DFT results

Compound  Space group  Method  Remark  Energy of mixing from AgGaS2 and AgGaO2 in the I-42d structure [meV/atom]
monoclinic Ag₂Ga₂SO₃  C2  SevenNet-l3i5 (machine-learned potential)  doubtful: the cell and its end members may not have kept one structure  15.52